Simulation summary

At the DFT-r2SCAN level, a nanosheet of AlB₃N₄ shows a conduction band minimum below the vacuum level of 1.17 eV.
At the DFT-r2SCAN level, a neutral N vacancy in rock-salt ZrN [Fm-3m] (32-atom cell, N-rich) (remark: doubtful) shows a defect formation energy of 3.65 eV.